Calculated properties

Formula; Case; Functional; Shortest N(adsorbate)-Ag(surface) bond length [angstrom]
pyridine(ads) on the bare (111) facet of Ag; molecular adsorption, coverage 0.87 nm⁻²; rev-vdW-DF2; 2.40